First-principles data

zinc blende magnesium selenide, +3.6% shear deformation between [001] and [110] by PET-MAD-S 1.6 (machine-learned potential) => strain energy per atom 2.899 meV atom⁻¹, τ 0.954 GPa